Relaxed structures from a DFT study of H2 adsorbed on Mo(321) precovered with 7.2 Br per nm²

They can include metastable forms and reference structures, such as a clean host or a free molecule. Learned potentials proposed many of the starting structures, and made any amorphous part.

A slab (Br8H2Mo66), relaxed in rev-vdW-DF2 with the first 30 atoms held:
76
Lattice="9.9571 0 0 -1.9914 11.1768 0 0 0 25" pbc="T T F"
Mo 0 0 6
Mo 7.966 1.863 6
Mo 5.974 3.726 6
Mo 3.983 5.588 6
Mo 1.991 7.451 6
Mo 0 9.314 6
Mo 2.987 0.532 6.841
Mo 0.996 2.395 6.841
Mo 8.961 4.258 6.841
Mo 6.97 6.121 6.841
Mo 4.978 7.983 6.841
Mo 2.987 9.846 6.841
Mo 5.974 1.065 7.683
Mo 3.983 2.927 7.683
Mo 1.991 4.79 7.683
Mo 0 6.653 7.683
Mo 7.966 8.516 7.683
Mo 5.974 10.379 7.683
Mo 8.961 1.597 8.525
Mo 6.97 3.46 8.525
Mo 4.978 5.322 8.525
Mo 2.987 7.185 8.525
Mo 0.996 9.048 8.525
Mo -0.996 10.911 8.525
Mo 3.983 0.266 9.366
Mo 1.991 2.129 9.366
Mo 0 3.992 9.366
Mo 7.966 5.854 9.366
Mo 5.974 7.717 9.366
Mo 3.983 9.58 9.366
Mo 6.985 0.806 10.226
Mo 5.004 2.66 10.198
Mo 3.008 4.524 10.222
Mo 1.01 6.382 10.211
Mo -0.979 8.258 10.234
Mo 6.987 10.1 10.21
Mo 8.006 3.189 11.036
Mo 6.025 5.039 11.049
Mo 4.004 6.905 11.026
Mo 0.045 1.295 11.06
Mo 2.016 8.765 11.076
Mo 0.027 10.626 11.071
Mo 4.99 0.007 11.873
Mo 3.011 1.818 11.88
Mo 1.014 3.725 11.894
Mo -0.954 5.585 11.923
Mo 6.96 7.438 11.868
Mo 4.991 9.321 11.902
Mo 7.989 0.525 12.719
Mo 4.041 4.208 12.667
Mo 0.009 7.906 12.744
Mo 6.041 2.348 12.766
Mo 2.01 6.09 12.823
Mo 7.935 9.78 12.808
Mo 5.006 6.674 13.442
Mo 3.007 8.518 13.445
Mo 1.031 1.099 13.486
Mo 9.041 2.943 13.454
Mo 6.979 4.813 13.488
Mo 0.97 10.354 13.596
Mo 2.015 3.409 14.23
Mo 3.99 1.633 14.319
Mo 5.937 9.078 14.299
Mo 3.901 10.888 14.289
Mo -0.087 5.328 14.421
Mo 7.896 7.072 14.352
Br -1.072 10.464 15.328
Br 5.965 3.166 15.407
Br 2.354 5.653 15.549
Br 2.244 9.364 15.84
H 3.039 1.992 15.975
Br -0.127 3.093 16.018
Br 5.702 7.09 16.037
H 3.633 1.429 16.216
Br 5.566 10.776 16.305
Br -0.783 6.742 16.565

A slab (Br8H2Mo66), relaxed in rev-vdW-DF2 with the first 30 atoms held:
76
Lattice="9.9571 0 0 -1.9914 11.1768 0 0 0 25" pbc="T T F"
Mo 0 0 6
Mo 7.966 1.863 6
Mo 5.974 3.726 6
Mo 3.983 5.588 6
Mo 1.991 7.451 6
Mo 0 9.314 6
Mo 2.987 0.532 6.841
Mo 0.996 2.395 6.841
Mo 8.961 4.258 6.841
Mo 6.97 6.121 6.841
Mo 4.978 7.983 6.841
Mo 2.987 9.846 6.841
Mo 5.974 1.065 7.683
Mo 3.983 2.927 7.683
Mo 1.991 4.79 7.683
Mo 0 6.653 7.683
Mo 7.966 8.516 7.683
Mo 5.974 10.379 7.683
Mo 8.961 1.597 8.525
Mo 6.97 3.46 8.525
Mo 4.978 5.322 8.525
Mo 2.987 7.185 8.525
Mo 0.996 9.048 8.525
Mo -0.996 10.911 8.525
Mo 3.983 0.266 9.366
Mo 1.991 2.129 9.366
Mo 0 3.992 9.366
Mo 7.966 5.854 9.366
Mo 5.974 7.717 9.366
Mo 3.983 9.58 9.366
Mo 6.991 0.803 10.22
Mo 4.998 2.667 10.207
Mo 3.006 4.528 10.225
Mo 1.012 6.392 10.207
Mo -0.975 8.255 10.239
Mo 6.989 10.102 10.204
Mo 7.994 3.188 11.03
Mo 6.012 5.048 11.031
Mo 0.044 1.302 11.055
Mo 4.016 6.913 11.082
Mo 2.034 8.754 11.102
Mo 0.035 10.627 11.062
Mo 1 3.728 11.847
Mo 3.011 11.158 11.833
Mo 3.016 1.843 11.903
Mo -0.973 5.585 11.902
Mo 6.995 7.455 11.882
Mo 4.993 9.32 11.919
Mo 8.006 0.534 12.703
Mo 4.015 4.188 12.712
Mo 0.009 7.911 12.742
Mo 5.992 2.357 12.754
Mo 1.984 6.042 12.786
Mo 7.954 9.782 12.797
Mo 1.035 1.187 13.475
Mo 8.999 2.929 13.47
Mo 6.961 4.836 13.486
Mo 5.003 6.663 13.451
Mo 0.996 10.349 13.544
Mo 2.993 8.568 13.591
Mo 4.063 1.575 14.271
Mo 1.955 3.405 14.343
Mo -0.029 5.271 14.302
Mo 6.008 9.069 14.344
Mo 3.953 10.967 14.259
Mo 7.892 7.151 14.392
H 6.415 3.883 15.1
Br 3.113 6.477 15.271
Br -1.061 10.541 15.279
H 6.538 4.67 15.375
Br 2.236 9.806 15.942
Br -0.205 3.261 16.069
Br 5.627 11.014 16.206
Br -0.248 6.89 16.303
Br 3.505 2.826 16.43
Br 6.397 7.62 16.512

A slab (Br8H2Mo66), relaxed in rev-vdW-DF2 with the first 30 atoms held:
76
Lattice="9.9571 0 0 -1.9914 11.1768 0 0 0 25" pbc="T T F"
Mo 0 0 6
Mo 7.966 1.863 6
Mo 5.974 3.726 6
Mo 3.983 5.588 6
Mo 1.991 7.451 6
Mo 0 9.314 6
Mo 2.987 0.532 6.841
Mo 0.996 2.395 6.841
Mo 8.961 4.258 6.841
Mo 6.97 6.121 6.841
Mo 4.978 7.983 6.841
Mo 2.987 9.846 6.841
Mo 5.974 1.065 7.683
Mo 3.983 2.927 7.683
Mo 1.991 4.79 7.683
Mo 0 6.653 7.683
Mo 7.966 8.516 7.683
Mo 5.974 10.379 7.683
Mo 8.961 1.597 8.525
Mo 6.97 3.46 8.525
Mo 4.978 5.322 8.525
Mo 2.987 7.185 8.525
Mo 0.996 9.048 8.525
Mo -0.996 10.911 8.525
Mo 3.983 0.266 9.366
Mo 1.991 2.129 9.366
Mo 0 3.992 9.366
Mo 7.966 5.854 9.366
Mo 5.974 7.717 9.366
Mo 3.983 9.58 9.366
Mo 6.989 0.792 10.209
Mo 5.001 2.663 10.226
Mo 3.008 4.524 10.203
Mo 1.017 6.381 10.225
Mo -0.976 8.249 10.211
Mo 6.988 10.124 10.229
Mo 6.01 5.048 11.041
Mo 2.011 8.764 11.029
Mo 0.038 1.324 11.071
Mo 8.017 3.163 11.054
Mo 4.022 6.903 11.063
Mo 0.033 10.629 11.077
Mo 3.017 1.86 11.864
Mo 1.041 3.713 11.918
Mo -0.993 5.593 11.864
Mo 6.991 7.447 11.906
Mo 4.979 9.313 11.859
Mo 3.003 11.167 11.913
Mo 6.018 2.377 12.726
Mo 4.04 4.207 12.742
Mo 1.995 6.092 12.728
Mo 7.988 9.786 12.716
Mo 7.959 0.463 12.801
Mo -0.01 7.924 12.792
Mo 7.036 4.791 13.444
Mo 9.018 3.031 13.481
Mo 4.968 6.713 13.484
Mo 2.985 8.524 13.491
Mo 1.01 10.35 13.469
Mo 0.997 1.06 13.585
Mo 3.898 1.595 14.287
Mo 2.062 3.467 14.318
Mo 7.972 7.197 14.308
Mo 5.895 8.979 14.333
Mo 3.975 10.892 14.3
Mo -0.008 5.278 14.364
Br 8.906 1.213 15.291
Br 4.234 4.986 15.358
Br 2.255 0.073 15.834
Br 7.742 5.191 16.036
Br 3.767 8.888 16.066
Br 5.59 1.424 16.281
Br 7.49 8.737 16.375
Br 1.077 4.29 16.566
H 0.669 8.021 17.24
H 0.896 7.654 17.857

A slab (Br8H2Mo66), relaxed in rev-vdW-DF2 with the first 30 atoms held:
76
Lattice="9.9571 0 0 -1.9914 11.1768 0 0 0 25" pbc="T T F"
Mo 0 0 6
Mo 7.966 1.863 6
Mo 5.974 3.726 6
Mo 3.983 5.588 6
Mo 1.991 7.451 6
Mo 0 9.314 6
Mo 2.987 0.532 6.841
Mo 0.996 2.395 6.841
Mo 8.961 4.258 6.841
Mo 6.97 6.121 6.841
Mo 4.978 7.983 6.841
Mo 2.987 9.846 6.841
Mo 5.974 1.065 7.683
Mo 3.983 2.927 7.683
Mo 1.991 4.79 7.683
Mo 0 6.653 7.683
Mo 7.966 8.516 7.683
Mo 5.974 10.379 7.683
Mo 8.961 1.597 8.525
Mo 6.97 3.46 8.525
Mo 4.978 5.322 8.525
Mo 2.987 7.185 8.525
Mo 0.996 9.048 8.525
Mo -0.996 10.911 8.525
Mo 3.983 0.266 9.366
Mo 1.991 2.129 9.366
Mo 0 3.992 9.366
Mo 7.966 5.854 9.366
Mo 5.974 7.717 9.366
Mo 3.983 9.58 9.366
Mo 6.988 0.81 10.23
Mo 4.997 2.655 10.209
Mo 3.01 4.526 10.227
Mo 1.017 6.387 10.202
Mo -0.974 8.244 10.224
Mo 6.989 10.112 10.211
Mo 4.019 6.911 11.041
Mo 0.02 10.628 11.029
Mo 0.033 1.315 11.077
Mo 8.004 3.187 11.071
Mo 6.025 5.025 11.054
Mo 2.03 8.766 11.063
Mo 4.979 -0.001 11.859
Mo 3.003 1.853 11.914
Mo 1.025 3.723 11.864
Mo -0.95 5.576 11.919
Mo 6.973 7.455 11.863
Mo 5 9.31 11.906
Mo 7.987 0.471 12.717
Mo 4.027 4.239 12.726
Mo 2.048 6.069 12.742
Mo 0.004 7.955 12.727
Mo 5.967 2.326 12.801
Mo 7.956 9.787 12.791
Mo 5.045 6.653 13.443
Mo 1.009 1.036 13.469
Mo 7.027 4.894 13.481
Mo 2.977 8.578 13.484
Mo 0.994 10.387 13.491
Mo 8.963 2.923 13.585
Mo 3.976 1.576 14.301
Mo 1.903 3.458 14.286
Mo 0.071 5.331 14.319
Mo 5.983 9.056 14.308
Mo 3.903 10.843 14.336
Mo 7.957 7.143 14.362
Br 6.916 3.075 15.291
Br 2.247 6.848 15.356
Br 0.264 1.935 15.835
Br 5.749 7.045 16.034
Br 1.766 10.75 16.07
Br 3.599 3.296 16.275
Br 5.507 10.592 16.373
Br -0.909 6.176 16.567
H 5.593 1.978 18.577
H 6.25 1.631 18.688
